{"formula": "ligand-exchange pathway from Ga(C₂H₅)₃ + Ga(CH₃)₃ to Ga(C₂H₅)₂(CH₃) + Ga(C₂H₅)(CH₃)₂ in the gas phase", "xc": "ωB97M-V//ωB97X-D3(BJ)", "remark": "not checked against measurements", "enthalpy change of the reaction at 298 K [kJ/mol]": -0.5, "reaction free energy ΔG at 100 °C and 1 bar [kJ/mol]": -9.1, "reaction free energy ΔG at 200 °C and 1 bar [kJ/mol]": -11.5, "reaction free energy ΔG at 300 °C and 1 bar [kJ/mol]": -13.9, "reaction free energy ΔG at 400 °C and 1 bar [kJ/mol]": -16.4}
{"formula": "ligand-exchange pathway from W(CH₃)₆ + Si₂H₆ to WH(CH₃)₅ + CH₃SiH₂SiH₃ in the gas phase", "xc": "PW6B95-D3(BJ)//ωB97X-D3(BJ)", "remark": "not checked against measurements", "enthalpy change of the reaction at 298 K [kJ/mol]": -41.7}
{"formula": "bimolecular gas-phase abstraction step H + Ta(CH₃O)₅ → Ta(CH₃O)₄(HCHO) + H₂", "xc": "PW6B95-D3(BJ)//ωB97X-D3(BJ)", "remark": "the same calculation in ωB97M-V missed its lab check on transition metals' reaction enthalpies", "enthalpy change of the reaction at 298 K [kJ/mol]": -46.5}
{"formula": "homogeneous gas reaction in which RuH₂(PF₃)₃ oxidatively adds NH₃ to afford RuH₃(NH₂)(PF₃)₃", "xc": "PW6B95-D3(BJ)//ωB97X-D3(BJ)", "remark": "the same calculation in ωB97M-V missed its lab check on transition metals' reaction enthalpies; a species has a lower, rearranged form; a species is a high-lying triplet, not what would really form", "enthalpy change of the reaction at 298 K [kJ/mol]": 270.4}
{"formula": "the gas-phase insertion TiCl4 + GeH2 → Ti(GeH2Cl)Cl3", "xc": "PBE0-D3(BJ)//ωB97X-D3(BJ)", "remark": "the same calculation in ωB97M-V missed its lab check on transition metals' reaction enthalpies; the bond is only partly broken in the product", "enthalpy change of the reaction at 298 K [kJ/mol]": -106.8}
{"formula": "ligand-exchange pathway from InF₃ + SiCl₄ to InClF₂ + SiCl₃F in the gas phase", "xc": "PW6B95-D3(BJ)//ωB97X-D3(BJ)", "remark": "not checked against measurements", "enthalpy change of the reaction at 298 K [kJ/mol]": -113.1}
{"formula": "vapor-phase conversion of WF₆ and GeH₃ into WF₅ and GeH₃F by an abstraction mechanism", "xc": "PW6B95-D3(BJ)//ωB97X-D3(BJ)", "remark": "the same calculation in ωB97M-V missed its lab check on transition metals' reaction enthalpies; strong spin-orbit coupling is left out", "enthalpy change of the reaction at 298 K [kJ/mol]": -34.4}
{"formula": "vapor-phase conversion of VOCl₃ and SiCl₃ into VOCl₂ and SiCl₄ by an abstraction mechanism", "xc": "ωB97M-V//ωB97X-D3(BJ)", "remark": "this method missed its lab check on transition metals' reaction enthalpies", "enthalpy change of the reaction at 298 K [kJ/mol]": -176.2, "reaction free energy ΔG at 100 °C and 1 bar [kJ/mol]": -174.6, "reaction free energy ΔG at 200 °C and 1 bar [kJ/mol]": -173.8, "reaction free energy ΔG at 300 °C and 1 bar [kJ/mol]": -173.0, "reaction free energy ΔG at 400 °C and 1 bar [kJ/mol]": -172.1}
{"formula": "the gas-phase protolysis Ru(Me-amd)2(CO)2 + HCl → Ru(Me-amd)Cl(CO)2 + HMe-amd", "case": "HMe-amd: N,N'-dimethylacetamidine, Me-amd: N,N'-dimethylacetamidinate", "xc": "PBE0-D3(BJ)//ωB97X-D3(BJ) (ωB97X-V for some structures)", "remark": "the same calculation in ωB97M-V missed its lab check on transition metals' reaction enthalpies", "enthalpy change of the reaction at 298 K [kJ/mol]": 25.3}
{"formula": "the gas-phase protolysis Rh(Me-amd)(CO)2 + HBr → RhBr(CO)2 + HMe-amd", "case": "HMe-amd: N,N'-dimethylacetamidine, Me-amd: N,N'-dimethylacetamidinate", "xc": "PW6B95-D3(BJ)//ωB97X-D3(BJ)", "remark": "the same calculation in ωB97M-V missed its lab check on transition metals' reaction enthalpies", "enthalpy change of the reaction at 298 K [kJ/mol]": 23.0}
{"formula": "gas-phase silyl group transfer between NbBr₅ and SiHCl₃ producing Nb(SiCl₃)Br₄ and HBr", "xc": "PW6B95-D3(BJ)//ωB97X-D3(BJ)", "remark": "not checked against measurements; an atom bridges the metal and another atom in the product", "enthalpy change of the reaction at 298 K [kJ/mol]": 86.3}
{"formula": "ligand-exchange pathway from Nb(CH₃)₂F₃ + Al(CH₃)₃ to Nb(CH₃)₃F₂ + Al(CH₃)₂F in the gas phase", "xc": "r2SCAN-D4//ωB97X-D3(BJ)", "remark": "not checked against measurements", "enthalpy change of the reaction at 298 K [kJ/mol]": -20.6}